Computed values

A neutral In vacancy (VIn) in Ag₆ZnIn in P4/mmm (32-atom supercell, referenced to the pure elements) was studied in GGA-PBE, where its formation energy E_f equals 0.76 eV.

Within WC, a Pb-for-Al substitution (PbAl) (6-fold site) in Al₂O₃ in R3m (1/14 substitution) is found to have a total magnetization of the cell of 0.926 μB and a highest spin magnetic moment among all atomic sites of 0.242 μB.